First-principles data

shorted FeCAP made of (001)-oriented Pca21 Hf<sub>0.5</sub>Zr<sub>0.5</sub>O<sub>2</sub> and (111)-oriented, tantalum-terminated TaN electrodes, 8 cation planes thick, ordered alloy, rock-salt TaN strained to fit the film, abrupt single-domain model, polarization counted from cubic fluorite, with 1 O removed for each outermost cation at its top interface, polarized away from the top interface, planes counted from the interface that the polarization points away from; r2SCAN+rVV10 (remark: not checked against measurements); out-of-plane polar displacement of cations relative to anions in cation layer 2 0.28 angstrom; out-of-plane polar displacement of cations relative to anions in cation layer 3 0.30 angstrom; out-of-plane polar displacement of cations relative to anions in cation layer 4 0.30 angstrom; out-of-plane polar displacement of cations relative to anions in cation layer 5 0.30 angstrom; out-of-plane polar displacement of cations relative to anions in cation layer 6 0.31 angstrom; out-of-plane polar displacement of cations relative to anions in cation layer 7 0.30 angstrom
w-Al<sub>0.67</sub>Sc<sub>0.33</sub>N(0001) capacitor (Mo(110) electrodes, shorted, V = 0), 8 cation planes thick, ordered alloy with zigzag chains of the rarer cation, bcc Mo strained to fit the film, abrupt single-domain model, with 1 N removed and 1 O added for each outermost cation at its top interface, polarized away from the top interface, planes counted from the interface that the polarization points away from; r2SCAN+rVV10 (remark: not checked against measurements); out-of-plane polar displacement of cations relative to anions in cation layer 2 0.53 angstrom; out-of-plane polar displacement of cations relative to anions in cation layer 3 0.53 angstrom; out-of-plane polar displacement of cations relative to anions in cation layer 4 0.52 angstrom; out-of-plane polar displacement of cations relative to anions in cation layer 5 0.52 angstrom; out-of-plane polar displacement of cations relative to anions in cation layer 6 0.52 angstrom; out-of-plane polar displacement of cations relative to anions in cation layer 7 0.52 angstrom
a shorted capacitor of polar (Pca21) Hf0.5Zr0.5O2 (001) between Cr(110) electrodes, 8 cation planes thick, ordered alloy, bcc Cr strained to fit the film, abrupt single-domain model, polarization counted from cubic fluorite, polarized from bottom to top, with one O moved from the film's outermost layer into the electrode at the bottom interface, one per 79 Å², neutral cell, planes counted from the interface that the polarization points away from; r2SCAN+rVV10 (remark: not checked against measurements; the electrode is strained by up to 5.4%); out-of-plane polar displacement of cations relative to anions in cation layer 2 0.31 angstrom; out-of-plane polar displacement of cations relative to anions in cation layer 3 0.31 angstrom; out-of-plane polar displacement of cations relative to anions in cation layer 4 0.31 angstrom; out-of-plane polar displacement of cations relative to anions in cation layer 5 0.31 angstrom; out-of-plane polar displacement of cations relative to anions in cation layer 6 0.32 angstrom; out-of-plane polar displacement of cations relative to anions in cation layer 7 0.33 angstrom
shorted FeCAP made of (001)-oriented Pca21 HfO<sub>2</sub> and Mo(110) electrodes, 8 cation planes thick, bcc Mo strained to fit the film, abrupt single-domain model, polarization counted from cubic fluorite, with 1/2 O added for each outermost cation at its top interface, polarized toward the top interface, planes counted from the interface that the polarization points away from; r2SCAN+rVV10 (remark: not checked against measurements); out-of-plane polar displacement of cations relative to anions in cation layer 2 0.26 angstrom; out-of-plane polar displacement of cations relative to anions in cation layer 3 0.28 angstrom; out-of-plane polar displacement of cations relative to anions in cation layer 4 0.28 angstrom; out-of-plane polar displacement of cations relative to anions in cation layer 5 0.28 angstrom; out-of-plane polar displacement of cations relative to anions in cation layer 6 0.28 angstrom; out-of-plane polar displacement of cations relative to anions in cation layer 7 0.28 angstrom